Computed values

1. interstitial H in a stack of orthorhombic Hf0.5Zr0.5O2 between W(001) electrodes, 3.0 Å inside the electrode from interface 1, 7.5×10¹³ per cm²: r²SCAN (remark: one site in one model; only its sign was checked against measurements) Δφbn (positive if EWF rises) 0.00 eV
2. Si on Mo's site in a stack of amorphous SiO2 between Mo(110) electrodes with 1.8 more O per nm², in the electrode's outer plane at interface 1, at a site bonded to 6 Mo + 2 O, 8.9×10¹³ per cm²: HSE (remark: one site in one model; includes another atom's leaving its site; includes a wider rearrangement of the stack; only its sign was checked against measurements) Δφbn (positive if EWF rises) 0.00 eV